We ran r2SCAN on Zr3SiC (space group #63) and found that its elastic constant (C44) is 104 GPa, its elastic constant (C55) is 117 GPa and its elastic constant (C66) is 128 GPa.